DFT results

Formula	Case	Functional	Remark	Thermodynamically stable charge state for EF at the Al0.25Ga0.75N valence band maximum [e]	Stable defect charge state at EF = EC of Al0.25Ga0.75N [e]
a Ga vacancy near the interface of SiO2 on the polar faces of Al0.25Ga0.75N	3.2 Å into the Al0.25Ga0.75N from interface 1, the metal face, (0001), of Al0.25Ga0.75N against SiO2, at a site bonded to 4 N	r2SCAN	one site in one model; shallow levels aren't counted; a broken-symmetry spin state	1	-3
an N dangling bond (backed by three Ga) with Se in place of the N near the interface of Si3N4 on the polar faces of Al0.25Ga0.75N	1.0 Å into the Al0.25Ga0.75N from interface 2, the N face, (000-1), of Al0.25Ga0.75N against Si3N4	r2SCAN	one site in one model; shallow levels aren't counted	2	0.00